DFT results

At the DFT (r2SCAN) level, orthorhombic Au3In3Sr (#59) shows a density of states at the Fermi level with spin-orbit coupling of 0.35 per eV per atom.

According to r²SCAN+rVV10, C14H19NO (C2) has a minimum H–N interatomic distance of 1.01 Å, a minimum C–H interatomic distance of 1.08 Å, a minimum C–O interatomic distance of 1.24 Å and a closest C–C contact distance of 1.39 Å.

According to DFT (r2SCAN), monoclinic Al2P4Sr3 (#15) has an Al 3p orbital occupancy per atom of 1.9, a P 3p orbital occupancy per atom of 4.5 and a phosphorus 3p band centre (filled states only, valence band top at zero) of -1.89 eV.

At the DFT (r2SCAN) level, La8Au2Si (C2/m) shows an interband part of Im ε(ω) at a photon energy of 3 eV of 10 and an interband part of Im ε(ω) at a photon energy of 5 eV of 5.0.

According to r²SCAN+U+rVV10, triclinic F3NiO (#2) has an E_hull of 76 meV atom⁻¹ and a calculated density of 3.72 g/cc.

At the r²SCAN+rVV10 level, triclinic C38H20N4O2 (#2) shows a N 2p orbital occupancy per atom of 3.5 and a nitrogen 2p band centre (filled states only, valence band top at zero) of -3.79 eV.

At the DFT (r2SCAN) level, RbCu4P2 (R-3m) shows an unscreened intraband plasma energy of 3.99 eV, a smallest principal value of unscreened ħω_p of 0.22 eV, a lowest plasmon frequency of 1.43 eV, an extent of the optically clear region above the plasmon energy of 0.00 eV, a solar absorptance of an opaque sample of 57 % and a visible light transmission (VLT) through a 10 nm film of 40 %.

According to DFT (r2SCAN), tetragonal As4Sc5Se (#87) has a bulk modulus B_0 of 92 GPa.

At the DFT (r2SCAN) level, orthorhombic Co5Si (#59) shows a volume per atom of 10.8 Å3/atom.

According to DFT (r2SCAN), orthorhombic Na3Pt2Sr7 (#65) has a ħω_p of 2.76 eV, an RMS Fermi velocity of 5.17 ×10⁵ m/s, a figure of merit ρ_0λ of 34.3 ×10⁻¹⁶ Ω m², a minimum plasma frequency of 2.33 eV, an ω_p,max of 3.07 eV and a figure of merit ρλ along the optimal transport axis of 27.3 ×10⁻¹⁶ Ω m².

According to DFT (r2SCAN), MgRuCuSn (F-43m) has a minimum Mg–Cu interatomic distance of 2.73 Å, a minimum Mg–Ru interatomic distance of 2.73 Å and a minimum Ru–Sn interatomic distance of 2.73 Å.

At the r²SCAN shifted to the HSE06 gap level, Sc2TiO5 (Pnma) shows a direct absorption onset at α = 1 μm⁻¹ of 4.92 eV, a calculated onset–gap separation (E_onset − E_gap) of 0.05 eV, a direct absorption onset at α = 10 μm⁻¹ of 5.08 eV, a 589 nm absorption coefficient due to k-conserving transitions of 0.00 per μm and a η_max of an ideal 0.5 μm thick solar cell (direct transitions only) of 0.0 %.